(110)-oriented tetragonal Co₂AgAl₃ surface [P4/mmm, tetragonal], 8.0 Å film by LDA (remark: doubtful: it includes the strain energy of another functional's geometry) => surface energy per unit area 1.99 J/m2
Zr [Fm-3m], (110) surface, 4.7 Å film by HISS (remark: doubtful: it includes the strain energy of another functional's geometry) => surface energy per unit area 1.73 J/m2 [lab value: Zr (α (hcp), P63/mmc): mean surface energy 1.9 J/m²]
(101̄0)-oriented hexagonal Na₃Ba₃AsSb₂ surface [P6̄2m, hexagonal], 21.6 Å film by PBEsol => surface energy per unit area 0.61 J/m2
(110)-oriented B2 neptunium monotelluride surface, 15.7 Å film by PET-OMat-S (machine-learned potential) => surface energy per unit area 0.54 J/m2